Computed values

monoclinic EuGa₂Br₈ [C2/m]
functional: r²SCAN+rVV10
Br 4p orbital occupancy per atom: 5.3
occupied Br 4p band centre relative to the VBM: -4.31 eV

Ba2AgZn3Bi4 [P-4m2]
functional: r²SCAN+rVV10
Bi 6s orbital occupancy per atom: 1.9
occupied Bi 6s band center relative to the Fermi level: -11.38 eV
Bi 6p orbital occupancy per atom: 4.3
occupied Bi 6p band center relative to the Fermi level: -2.93 eV

orthorhombic YFe₂Ga [Pmma]
functional: r2SCAN
Ga 4p orbital occupancy per atom: 2.5
occupied Ga 4p band center relative to the Fermi level: -2.56 eV

cubic FeRh₇ [Fm-3m]
functional: r2SCAN
Fe 3d orbital occupancy per atom: 6.4
occupied Fe 3d band center relative to the Fermi level: -3.93 eV
Rh 4d orbital occupancy per atom: 8.2
occupied Rh 4d band center relative to the Fermi level: -3.03 eV

tetragonal Zr₄RhAg [P4/mmm]
functional: r2SCAN
Zr 4d orbital occupancy per atom: 3.0
occupied Zr 4d band center relative to the Fermi level: -1.65 eV
Rh 4d orbital occupancy per atom: 8.3
occupied Rh 4d band center relative to the Fermi level: -3.05 eV
Ag 4d orbital occupancy per atom: 9.7
occupied Ag 4d band center relative to the Fermi level: -5.32 eV

triclinic K₂AgCeCl₈ [P-1]
functional: r²SCAN+rVV10
K 3p orbital occupancy per atom: 6.0
occupied K 3p band centre relative to the VBM: -11.80 eV
Ag 4d orbital occupancy per atom: 9.5
occupied Ag 4d band centre relative to the VBM: -3.16 eV
Ce 5d orbital occupancy per atom: 2.0
Ce 4f orbital occupancy per atom: 1.0

orthorhombic Ca₃In₄Sn [Cmcm]
functional: r2SCAN
Sn 5p orbital occupancy per atom: 3.6
occupied Sn 5p band center relative to the Fermi level: -2.27 eV

cubic K₂CaPuO₆ [Fm-3m]
functional: r2SCAN
O 2p orbital occupancy per atom: 4.7
occupied O 2p band centre relative to the VBM: -1.79 eV

orthorhombic Cu₂SnSe₂S [Cmc2₁]
functional: r2SCAN
Cu 3d orbital occupancy per atom: 9.7
occupied Cu 3d band center relative to the Fermi level: -2.19 eV
Sn 5s orbital occupancy per atom: 1.4
occupied Sn 5s band center relative to the Fermi level: -8.69 eV
Sn 5p orbital occupancy per atom: 2.0
Se 4p orbital occupancy per atom: 4.7

triclinic InU₃O₁₀ [P-1]
functional: r²SCAN+U
In 5s orbital occupancy per atom: 0.6
occupied In 5s band centre relative to the VBM: -6.48 eV
In 5p orbital occupancy per atom: 0.6
occupied In 5p band centre relative to the VBM: -4.41 eV
U 6d orbital occupancy per atom: 1.6
occupied U 6d band centre relative to the VBM: -4.23 eV

cubic Li₃InN₂ [Ia-3]
functional: r2SCAN
In 5s orbital occupancy per atom: 0.8
occupied In 5s band centre relative to the VBM: -6.11 eV
In 5p orbital occupancy per atom: 1.3
occupied In 5p band centre relative to the VBM: -3.73 eV
N 2p orbital occupancy per atom: 4.6
occupied N 2p band centre relative to the VBM: -1.68 eV

triclinic C₃₄H₃₂N₂O₄ [P-1]
functional: r²SCAN+rVV10
N 2p orbital occupancy per atom: 3.8
occupied N 2p band centre relative to the VBM: -8.19 eV

monoclinic KCuHgS₂ [P2/c]
functional: r²SCAN+rVV10
K 3p orbital occupancy per atom: 6.0
occupied K 3p band centre relative to the VBM: -13.56 eV
Cu 3d orbital occupancy per atom: 9.7
occupied Cu 3d band centre relative to the VBM: -1.89 eV
Hg 5d orbital occupancy per atom: 10
occupied Hg 5d band centre relative to the VBM: -6.77 eV

monoclinic Ag₄Au₃Sn₂ [C2/m]
functional: r2SCAN
Sn 5p orbital occupancy per atom: 3.0
occupied Sn 5p band center relative to the Fermi level: -3.83 eV

Rb2AcNpO6 [Fm-3m]
functional: r2SCAN
Np 6d orbital occupancy per atom: 1.8
occupied Np 6d band centre relative to the VBM: -2.99 eV
Np 5f orbital occupancy per atom: 3.5
occupied Np 5f band centre relative to the VBM: -1.99 eV
O 2p orbital occupancy per atom: 4.6
occupied O 2p band centre relative to the VBM: -1.80 eV

triclinic CuP₄S₃Br [P-1]
functional: r²SCAN+rVV10
Cu 3d orbital occupancy per atom: 9.7
occupied Cu 3d band centre relative to the VBM: -1.82 eV
P 3p orbital occupancy per atom: 3.2
S 3p orbital occupancy per atom: 4.3
Br 4p orbital occupancy per atom: 5.6
occupied Br 4p band centre relative to the VBM: -2.47 eV

K3Sr(CO3)(PO4) [P21/m]
functional: r2SCAN
K 3p orbital occupancy per atom: 6.0
occupied K 3p band centre relative to the VBM: -11.76 eV
C 2p orbital occupancy per atom: 1.4
occupied C 2p band centre relative to the VBM: -5.50 eV
P 3p orbital occupancy per atom: 1.1
occupied P 3p band centre relative to the VBM: -4.39 eV

hexagonal Sc₃RuGa₃Si₂ [P-62m]
functional: r2SCAN
Ga 4p orbital occupancy per atom: 2.3
occupied Ga 4p band center relative to the Fermi level: -3.72 eV
Si 3p orbital occupancy per atom: 3.1
occupied Si 3p band center relative to the Fermi level: -3.25 eV

orthorhombic CrF₃ [Pnma]
functional: r²SCAN+U
Cr 3d orbital occupancy per atom: 3.8
occupied Cr 3d band centre relative to the VBM: -2.04 eV
F 2p orbital occupancy per atom: 5.6
occupied F 2p band centre relative to the VBM: -3.71 eV

SrPd3P2 [C2/m]
functional: r2SCAN
Pd 4d orbital occupancy per atom: 9.3
occupied Pd 4d band center relative to the Fermi level: -3.49 eV
P 3p orbital occupancy per atom: 3.8
occupied P 3p band center relative to the Fermi level: -4.28 eV

hexagonal HoGa₃ [P6₃/mmc]
functional: r2SCAN
Ho 5d orbital occupancy per atom: 2.5
occupied Ho 5d band center relative to the Fermi level: -2.75 eV
Ga 4s orbital occupancy per atom: 1.1
occupied Ga 4s band center relative to the Fermi level: -6.22 eV
Ga 4p orbital occupancy per atom: 1.9
occupied Ga 4p band center relative to the Fermi level: -3.45 eV

Cu2InAlSe2S2 [C2]
functional: r2SCAN
Se 4p orbital occupancy per atom: 4.7
occupied Se 4p band centre relative to the VBM: -3.59 eV
S 3p orbital occupancy per atom: 4.8
occupied S 3p band centre relative to the VBM: -4.19 eV

monoclinic BiAsSe₃ [P2₁/m]
functional: r²SCAN+rVV10
Se 4p orbital occupancy per atom: 4.4
occupied Se 4p band centre relative to the VBM: -2.54 eV

NaEuTiNbO6F [Imma]
functional: r2SCAN
Eu 5d orbital occupancy per atom: 1.0
occupied Eu 5d band centre relative to the VBM: -3.54 eV
Eu 4f orbital occupancy per atom: 6.3
occupied Eu 4f band centre relative to the VBM: -0.99 eV
Ti 3d orbital occupancy per atom: 1.9
occupied Ti 3d band centre relative to the VBM: -3.25 eV

rhombohedral ZrNb₃O₆ [R-3]
functional: r2SCAN
Zr 4d orbital occupancy per atom: 1.8
occupied Zr 4d band centre relative to the VBM: -5.88 eV
Nb 4d orbital occupancy per atom: 3.3
occupied Nb 4d band centre relative to the VBM: -2.89 eV
O 2p orbital occupancy per atom: 4.9
occupied O 2p band centre relative to the VBM: -5.07 eV

LaNi2GaAs [P4/nmm]
functional: r2SCAN
La 5d orbital occupancy per atom: 2.3
occupied La 5d band center relative to the Fermi level: -2.73 eV
La 4f orbital occupancy per atom: 0.2
occupied La 4f band center relative to the Fermi level: -1.86 eV
Ni 3d orbital occupancy per atom: 8.9
occupied Ni 3d band center relative to the Fermi level: -1.76 eV

cubic Sr₆In₂NF [Fm-3m]
functional: r²SCAN+rVV10
F 2p orbital occupancy per atom: 5.8
occupied F 2p band center relative to the Fermi level: -7.65 eV

Sc2Ni6Al [P-3m1]
functional: r2SCAN
Sc 3d orbital occupancy per atom: 1.9
occupied Sc 3d band center relative to the Fermi level: -2.27 eV
Ni 3d orbital occupancy per atom: 8.9
occupied Ni 3d band center relative to the Fermi level: -1.88 eV
Al 3p orbital occupancy per atom: 2.6
occupied Al 3p band center relative to the Fermi level: -3.41 eV

C12H24S4 [P21]
functional: r²SCAN+rVV10
C 2p orbital occupancy per atom: 3.3
occupied C 2p band centre relative to the VBM: -5.61 eV
H 1s orbital occupancy per atom: 0.7
occupied H 1s band centre relative to the VBM: -5.57 eV
S 3p orbital occupancy per atom: 4.2
occupied S 3p band centre relative to the VBM: -2.47 eV

AgGa7Al3 [P3m1]
functional: r2SCAN
Ag 4d orbital occupancy per atom: 9.7
occupied Ag 4d band center relative to the Fermi level: -5.64 eV
Ga 4s orbital occupancy per atom: 1.2
occupied Ga 4s band center relative to the Fermi level: -5.80 eV
Ga 4p orbital occupancy per atom: 2.0
occupied Ga 4p band center relative to the Fermi level: -4.13 eV

rhombohedral Cd₄ZnTe₅ [R3m]
functional: r²SCAN+rVV10
Te 5p orbital occupancy per atom: 5.1
occupied Te 5p band centre relative to the VBM: -2.11 eV

tetragonal La₂Pd₄Al₃Sn [P-4m2]
functional: r2SCAN
La 5d orbital occupancy per atom: 2.0
occupied La 5d band center relative to the Fermi level: -2.39 eV
La 4f orbital occupancy per atom: 0.2
occupied La 4f band center relative to the Fermi level: -1.91 eV
Pd 4d orbital occupancy per atom: 9.3
occupied Pd 4d band center relative to the Fermi level: -3.60 eV